Sr2ZnP2 (Ibam) by r²SCAN → me* 0.61 m0